First-principles data

## AlGaN2 (P4/nmm), 4 + 4 superlattice
DSH results
calculated band gap Eg: 3.51 eV

## MgBeSn2As4 (I-4)
PET-OMAD-S (machine-learned potential) results
remark: without LO-TO splitting
ω_max(Γ): 493 cm^-1

## MgCd2Zn3O6 (R3)
vdW-DF3-opt1 results
atomic volume: 13.1 Å3/atom

## Cs5AuI4 (I4/mmm)
HISS results
calculated smallest valence-to-conduction band gap at the same k-point: 3.405 eV

## moissanite-6H (silicon carbide), under biaxial strain of +3% in the (11-20) plane
r2SCAN results
E_strained − E_unstrained: 31.96 meV atom⁻¹
mean in-plane stress σ∥ (positive = tensile): 15.77 GPa

## B2 NiMn (Pm-3m)
r2SCAN results
average DOS within approximately ±0.4 eV of the Fermi level: 0.496 states/eV per atom
spin polarization near EF: -37.56 %
largest on-site spin moment: 3.865 μB

## KCu2BiCl6 (R-3)
PBEsol results
shear modulus (VRH average): 4.22 GPa
modulus of elasticity (Hill average): 11.65 GPa
C11: 29.60 GPa
C12: 16.40 GPa
C13: 14.98 GPa
C33: 14.15 GPa

## MgLaNO (Pmc2_1)
MACE-MPA-0 (machine-learned potential) results
shear modulus (VRH average): 23.88 GPa
modulus of elasticity (Hill average): 65.54 GPa
polycrystalline Poisson's ratio ν (Hill average): 0.372
polycrystalline longitudinal sound velocity: 4.948 km s⁻¹
transverse wave speed cT in a polycrystalline solid: 2.231 km s⁻¹
Debye temperature ΘD from the average sound velocity: 292.9 K

## CoFe2Cu2 (P2/m)
AM05 results
magnetization M: 1.35 Bohr magnetons per atom

## K2PtSe2 (Cmc2_1)
PBEsol results
calculated smallest valence-to-conduction band gap at the same k-point: 1.437 eV

## BaLaZn2Sb2 (P-3m1)
r2SCAN results
resistivity ρ at 300 K: 101.5 μΩ·cm

## TiV2TaC4 (Pmm2)
SOGGA results
formation energy per atom: -0.65 eV per atom

## AlTiZnGa (Pmmm)
r2SCAN results
atomic volume: 14.9 Å3/atom

## CaLiIn5 (P4/mmm)
PET-MAD-S 1.6 (machine-learned potential) results
bulk modulus B: 36 GPa

## LaLu2Cu (P4mm)
r2SCAN results
a-axis length: 3.491 Å
lattice parameter c: 8.746 Å
density: 8.605 g/cc
mean nearest-neighbour (NN) spacing: 3.102 Å
average distance d_avg from Cu to the 4 nearest atoms: 2.841 Å

## La2PtSe (R-3m)
PBEsol results
remark: without LO-TO splitting
ω_max(Γ): 152 cm^-1